First-principles data

HSE06 on r2SCAN geometries predicts that an O atom (neighbours Zn at 1.87 Å (which has 3 O), Ga at 1.94 Å (5 O), In at 2.16 Å (6 O), In at 2.56 Å (5 O); 2.57 Å from the defect) at an O vacancy (charge +1; the missing O was bonded to 2 In and 1 Zn; nearest metals Zn at 1.9 Å, In at 2.0 Å, In at 2.0 Å, Ga at 3.3 Å and Zn at 3.6 Å) in a-InGaZnO$_{4}$ (cooling rate 3 K/ps) (remark: a learned potential made the glass; this form is never the stable one in HSE06) has an atomic s spin population ρ$_{s}$ in the PAW sphere of 0.006 electrons and an α minus β p-electron population in the atom's PAW sphere of 0.043 electrons.

r2SCAN+rVV10 gives substoichiometric polar Pca2_1 Hf$_{0.5}$Zr$_{0.5}$O$_{2}$ with uncompensated oxygen vacancies occupying 6.25% of the O sublattice (zero stress, one Hf$_{16}$Zr$_{16}$O$_{60}$ special quasirandom structure (SQS)) a density (ρ) of 8.247 g/cm³ and an ω$_{eff}$ of the polar phonons of 320 cm⁻¹.

PBEsol gives a single W adatom on Pt_1ML/W(110) (pseudomorphic) (remark: not checked against measurements; the added element's arrangement is assumed) a surface migration energy by the hopping mechanism, easiest direction of 1.316 eV and an adatom–substrate atom exchange barrier of 0.484 eV.

PBEsol predicts that antipolar orthorhombic ZrO$_{2}$ (space group Pbca) in which lanthanum and cerium substitute for 12.5% and 6.25% of the cations, respectively, and 3.12% of the oxygen sites are left empty to compensate (zero stress, one Zr$_{26}$La$_{4}$Ce$_{2}$O$_{62}$ special quasirandom structure (SQS)) (remark: not checked against measurements; the polar phase is strongly distorted; the antipolar phase is strongly distorted) has a total energy relative to the ferroelectric orthorhombic phase (Pca21) of 4.9 meV per formula unit.

HSE06 gives N on O's site in HfSiO4 in I41/amd (charge +3, spin 1, about C1 symmetry, nucleus: Si with 4 O at 1.58 to 1.77 Å, 2.4 Å from the atom with the most spin) (remark: this charge is never the stable one; a lower, rearranged state exists) an integrated spin magnetization in the atom's Voronoi volume of 0.019 electrons, a s contribution to the site's PAW-sphere spin magnetisation of 0.004 electrons, a net p-electron spin within the atom's projector augmented-wave sphere of 0.008 electrons and a d-projected spin magnetization within the atom's PAW sphere of 0.005 electrons.

r2SCAN predicts that an O atom (neighbours Ga at 1.82 Å (which has 3 O), Ga at 1.93 Å (5 O), Ga at 1.96 Å (6 O); 3.02 Å from the defect) at an O vacancy (charge +1; the missing O was bonded to 2 Ga; nearest metals Ga at 1.8 Å, Ga at 1.9 Å, Ga at 2.6 Å, Ga at 3.6 Å and Ga at 3.6 Å) in a-Ga$_{2}$O$_{3}$ (remark: a learned potential made the glass; the structure isn't a minimum in HSE06; this form is never the stable one in HSE06) has an atomic s spin population ρ$_{s}$ in the PAW sphere of 0.004 electrons and an α minus β p-electron population in the atom's PAW sphere of 0.105 electrons.

r2SCAN gives an In atom (bonded to 5 O; 2.98 Å from the defect) at an O vacancy (charge +2; the missing O was bonded to 2 In and 2 Ga; nearest metals In at 2.2 Å, Ga at 2.2 Å, Ga at 2.3 Å, In at 2.4 Å and In at 3.0 Å) in amorphous InGaZnO_x (In/Ga/Zn molar ratio 3/2/1) (remark: such values missed their lab check, which had only other elements; a learned potential made the glass; includes a lasting rearrangement of the glass; the sign means little, as η is near 1) a ¹¹⁵In NMR quadrupolar coupling parameter C_Q of 268 MHz and an EFG asymmetry parameter η of 0.99.

transition-state theory on r2SCAN+rVV10 predicts that the reaction O-H* + Si3H8 → O-SiH2(SiH3)* + SiH4 on amorphous Al$_{2}$O$_{3}$ surface bearing 7.2 OH groups per nm² (1.11 nm² periodic slab, gas held at 10 Pa) (remark: this method missed its lab check on sticking probabilities; a higher saddle may lie on the way; includes a surface proton's move; one patch of a glass that a learned potential made; other bonds change too; the slab has a lower form; with estimated vibrations) has a log10(net TOF / s⁻¹) at 150 °C, without competing reactions of -4.9, a log10(net TOF / s⁻¹) at 250 °C, without competing reactions of -4.3, a log10(net TOF / s⁻¹) at 350 °C, without competing reactions of -3.8 and a log10(net TOF / s⁻¹) at 450 °C, without competing reactions of -3.5.

HSE06+rVV10 on r2SCAN+rVV10 geometries gives one Nb atom on free-standing pristine monolayer 1T-PtSe2 (remark: not checked against measurements; may not be converged) a trans-sheet penetration energy barrier measured from the as-landed position of 1.21 eV.

r2SCAN on r2SCAN+rVV10 geometries gives a surface O atom (bonded to 3 Hf, and to Hf of the adsorbate; 1.3 Å below the adsorbate-free surface's top heavy atom) beside reacted HfI4 (split into HfI3 (on Hf and O) and I (on Hf)) on hydroxylated m-HfO$_{2}$($\bar{1}$11) slab with 2.3 singly coordinated and 2.3 bridge-bonded OH groups per nm² of surface (adsorbate coverage of 0.76 per nm²) (remark: other products may be lower) a Bader atomic charge q(O) in the electronic ground state of -1.33 e and a Bader atomic charge q(O) in the core-hole final state, hole charge counted of -0.82 e.

HSE06 on r2SCAN geometries predicts that an In atom (bonded to 6 O; 3.19 Å from the defect) at interstitial H (charge -1; as a hydroxyl; nearest metals In at 2.6 Å, In at 2.6 Å, In at 3.2 Å, Ga at 3.2 Å and In at 3.3 Å) in non-crystalline In-Ga oxide of metal composition In:Ga = 3:1 (remark: such values missed their lab check, which had only other elements; a learned potential made the glass; it may ionize in a larger cell; metals trap two of the electrons, and in HSE06 such forms are almost never as stable as charge +1) has a ¹¹⁵In NMR quadrupolar coupling parameter C_Q of -195 MHz.

rev-vdW-DF2 gives an ordered monolayer of the thiol C4H10S (R-SH → RS* + ½ H2, R = butyl) on adsorbate-free Au(111) surface (remark: not checked against measurements; without the metal adatoms that real thiolates bind; without the herringbone reconstruction; a small difference, which magnifies errors) a differential reaction energy per molecule from 3.92 to 4.58 molecules/nm² (negative = favorable) of -0.8 eV and a differential reaction energy per molecule from 4.58 to 5.49 molecules/nm² (negative = favorable) of 0.1 eV.

LDA predicts that α-In$_{2}$Se$_{3}$-like monolayer In$_{2}$S$_{3}$ (at -1% biaxial strain, in a form with sixfold metals and the middle anion moved towards a lower metal, on the polar form's lattice) (remark: not checked against measurements) has an energy relative to the polar phase of -77.16 meV per 5-atom cell.

HSE06-D3(BJ)//r2SCAN+rVV10 gives the reaction O-Hf(NEtMe)3* + NH3 → O-Hf(NH2)(NEtMe)2* + HNEtMe (co-reactant's ligand exchange; following O-H* + Hf(NEtMe)4 → O-Hf(NEtMe)3* + HNEtMe; the grafted Hf is bonded to one O and one OH of the surface) on silanol-terminated SiO$_{2}$(101) in the α-cristobalite structure, α$_{OH}$ = 4.9 OH/nm² (single silanols only) (1.63 nm² slab cell) (remark: not checked against measurements; includes a rearrangement after desorption; other bonds change too) an energy required to desorb the gaseous product of -1.13 eV.

transition-state theory on PBEsol with r2SCAN+rVV10's prefactor predicts that a lone Ir atom adsorbed on Cu(100) with both in-plane lattice constants expanded by 3% (remark: not checked against measurements) has a per-path rate constant for hopping in the lowest-barrier direction at 25 °C of 1.2e-09 s⁻¹, a per-path rate constant for hopping in the lowest-barrier direction at 100 °C of 2.4e-05 s⁻¹, a per-path rate constant for hopping in the lowest-barrier direction at 250 °C of 1.9 s⁻¹ and a per-path rate constant for hopping in the lowest-barrier direction at 400 °C of 1000 s⁻¹.

ωB97M-V//ωB97X-D3(BJ) gives the gas-phase dissociative ionization e⁻ + WCl5(SMe) → WCl4(SMe) + Cl⁺ + 2 e⁻ (remark: not checked against measurements) a thermochemical threshold at 0 K of 14.61 eV.

PBEsol predicts that ZnO (wurtzite), Hf content 4.17% of cation sites, compensating cation vacancies 4.17% of cation sites (no applied stress, one SQS realization with cell contents Zn$_{44}$Hf$_{2}$O$_{48}$, uniformly poled (one domain)) (remark: the same calculation in r2SCAN+rVV10 missed its lab check; the gap is narrow, which makes responses unsure) has a piezoelectric charge constant d33 of 14.0 pm/V, a piezoelectric charge constant d31 of -6.7 pm/V, a piezoelectric charge constant d15 of -13.8 pm/V and a clamped-film piezoelectric coefficient d33,f along c of 5.94 pm/V.

LC-ωPBE-D3(BJ)/SMD//B3LYP-D4 predicts that H$_{3}$O⁺-assisted Si–O bond scission by HF in the hafnium silicate cluster Si(OH)$_{3}$-OHf(OH)$_{3}$ in water (associative mechanism, 3 additional explicit waters, preformed etchant complex at 1 mol/L) (remark: this method missed its lab check; the change with temperature is unreliable; the metal has fewer neighbors than in many solids, so may react far more easily than its film; the metal may hold too few waters; forms with a further bridge, which can be much lower, were left out) has a log10(k$_{Eyring}$/s⁻¹) per bond at 80 °C with 1 mol/L pre-associated etchant of 3.6.

B2GP-PLYP-D3(BJ)//ωB97X-D3(BJ) gives the gas-phase dissociative ionization e⁻ + TiF2(OH) → TiF(OH) + F⁺ + 2 e⁻ (remark: not checked against measurements) a thermochemical threshold at 0 K of 23.69 eV.

optB88-vdW//rev-vdW-DF2 predicts that the reaction Ru(hfac)2* + O* → Ru(hfac)* + CF3C(O)2CHC(CF3)O* on Ru(0001) (hfac: hexafluoroacetylacetonate) (remark: this method puts whole depositions too far uphill) has an energy change of the surface reaction, each species adsorbed on its own of 1.62 eV.

PBE0-D3(BJ)//ωB97X-D3(BJ) predicts that the gas-phase ion-pair formation e⁻ + GePhCl3 → GePhCl2⁺ + Cl⁻ + e⁻ (remark: not checked against measurements) has a thermochemical threshold at 0 K of 7.60 eV.

transition-state theory on HSE06-D3(BJ)//r2SCAN+rVV10 gives the etch step (*N)SiF3 + PF5(g) → *N(PF4) + SiF4(g) (PF5 breaking the last Si-N back bond; once the site has reacted with 2 HF; the site also has a dative bond) on β-Si$_{3}$N$_{4}$(0001) terminated with 6.0 NH$_{2}$/nm² and 6.0 NH/nm² (lateral cell area of 1.50 nm²) (remark: r2SCAN+rVV10 missed its lab check on barriers; a higher saddle may lie on the way; other bonds change too; the reference surface relaxed to a lower form) a lg(r/s⁻¹) per free surface site at 25 °C, starting from the gas at a pressure of 1 Torr of -25.4, a lg(r/s⁻¹) per free surface site at 250 °C, starting from the gas at a pressure of 1 Torr of -14.7, a lg(r/s⁻¹) per free surface site at 600 °C, starting from the gas at a pressure of 1 Torr of -8.9, a log10 of the surface reaction rate constant in s⁻¹ at 25 °C, from the adsorbed state of -17.8, a log10 of the surface reaction rate constant in s⁻¹ at 250 °C, from the adsorbed state of -5.6 and a log10 of the surface reaction rate constant in s⁻¹ at 600 °C, from the adsorbed state of 0.9.

r2SCAN with a full core hole predicts that an O atom (neighbours Ga at 1.83 Å (which has 4 O), Zn at 1.86 Å (4 O), In at 2.04 Å (5 O); 3.11 Å from the defect) at an O vacancy (charge 0; the missing O was bonded to 1 In and 3 Zn; nearest metals In at 1.2 Å, Zn at 2.0 Å, Zn at 2.4 Å, Zn at 2.8 Å and Zn at 3.3 Å) in amorphous In-Ga-Zn oxide (In:Ga:Zn = 3:1:1) (remark: such values missed their lab check; a learned potential made the glass) has a ΔE$_{onset}$ (O K-edge XAS, relative to the same atom without the defect) of -0.30 eV and an O K-edge XAS spectral centroid relative to that of the same atom in the absence of the defect of 0.21 eV.

r2SCAN predicts that an extra Pb atom in amorphous Al2O3 (charge 0, mean over cells' lowest sites) (remark: not checked against measurements; a learned potential made the glass; charge or spin leaves the guest in some cells) has a solution energy with bulk lead as the reference state of 3.25 eV and an insertion energy relative to an isolated Pb atom of 0.43 eV.

LAK on r2SCAN geometries gives an O atom (bonded to 3 Ga; 2.31 Å from the defect) at an O vacancy holding one H (charge -1; as H on metal; the missing O was bonded to 4 Ga; nearest metals Ga at 1.7 Å, Ga at 2.0 Å, Ga at 2.2 Å, Ga at 2.2 Å and Ga at 3.3 Å) in non-crystalline In-Ga oxide of metal composition In:Ga = 1:2 (remark: such values missed their lab check; a learned potential made the glass; it may ionize in a larger cell; metals trap two of the electrons, and in HSE06 such forms are almost never as stable as charge +1) a ¹⁷O quadrupole coupling constant (C_Q) of 4.59 MHz.

optB88-vdW//rev-vdW-DF2 gives SiClF$_{2}$_ad → SiF$_{2}$_ad + Cl_ad on TiSi$_{2}$(021) (C49 phase, Si termination, axes b > c > a) (remark: not checked against measurements) an energy change of the surface reaction, each species adsorbed on its own of -0.37 eV.

r2SCAN+rVV10 predicts that the etch step (*Si)2(*SiCl)Si• + CH3F(g) → (*Si)2(*SiCl)SiF + CH3(g) (the dangling bond taking F from CH3F) on Si(100)(2×1) with two Cl atoms per dimer (one on each Si) (periodic slab with a lateral area of 1.18 nm²) (remark: its k-points omit Γ, so the gap may be too wide) has a slab HOMO energy vs. vacuum before the reaction step of -6.07 eV, a slab LUMO energy vs. vacuum before the reaction step of -4.94 eV and a highest occupied energy level of the slab relative to vacuum after the reaction step and removal of any gaseous product of -6.27 eV.

r2SCAN + a Boltzmann size-effect model predicts that NiAs-type CuSn in P6$_{3}$/mmc (single-crystalline, (10$\bar{1}$0) top surface, I ∥ [$\bar{1}$2$\bar{1}$0], specularity parameter p = 0 at all surfaces) (remark: not checked against measurements; its bulk resistivity comes from a calculation that missed its lab check) has a ρ$_{film}$ (5 nm, 295 K) of 13.2 μΩ-cm, a ρ$_{film}$ (10 nm, 295 K) of 9.63 μΩ-cm and a ρ$_{film}$ (20 nm, 295 K) of 7.58 μΩ-cm.

RPBE//r2SCAN+rVV10 predicts that the reaction Al(CH3)3(g) + NH2* → NH(Al(CH3)2)* + CH4(g) (exchange with a surface group; the two bonds swap partners) at a surface Ga atom on H/GaN(0001), with the reaction site excluded from the H coverage (H-covered to 0.75 monolayer, next to an H-covered Ga, 1.05 nm² periodic surface cell) (remark: not checked against measurements; other bonds change too; the surface rearranged as it relaxed) has an E$_{rxn}$ (separated products vs. separated reactants) of -0.94 eV, an energy change from separated reactants to products still adsorbed on the surface of -0.88 eV and an energy required to desorb the gaseous product of -0.06 eV.

r2SCAN gives a Zn atom (bonded to 5 O at 1.97 to 2.28 Å) in amorphous InGaZnO_x (In/Ga/Zn molar ratio 4/1/1) (no defects, quench #4) (remark: such values missed their lab check; a learned potential made the glass) an electric quadrupole interaction constant C_Q(⁶⁷Zn) of -17.9 MHz and an EFG asymmetry parameter η of 0.80.

r2SCAN gives an O atom (bonded to 3 Ga; 3.95 Å from the defect) at interstitial H (charge -1; as a hydroxyl; nearest metals Ga at 2.4 Å, Ga at 2.4 Å, In at 2.5 Å, In at 2.6 Å and Ga at 3.0 Å) in non-crystalline In-Ga oxide of metal composition In:Ga = 1:5 (remark: not checked against measurements; a learned potential made the glass; metals trap two of the electrons, and in HSE06 such forms are almost never as stable as charge +1; without the cell's charged background, about 0.2 eV higher per unit of positive charge; with the core hole its sign may differ) an O 1s binding energy shift in the initial-state approximation, relative to the O mean in the pristine film of -0.13 eV and an initial-state O 1s core-level binding energy shift relative to the same atom in the defect-free structure of -0.19 eV.

RPBE//rev-vdW-DF2 gives Al(CH$_{3}$)$_{3}$* + TiCl$_{4}$* -> Al(CH$_{3}$)$_{3}$Cl* + TiCl$_{3}$* on Al-terminated Al$_{3}$Ti (110) (remark: further bonds break past the saddle) an E$_{a}$ relative to separately adsorbed reactants of 1.44 eV.